r2SCAN predicts that Co segregated at the Σ3 (112)[11̄0] symmetric tilt grain boundary in fcc Cu (substituting for Cu on the boundary plane, one solute atom per 0.63 nm²) (remark: this method missed its lab check) has a segregation energy relative to a substitutional site in bulk Cu (negative = favorable segregation) of 0.04 eV.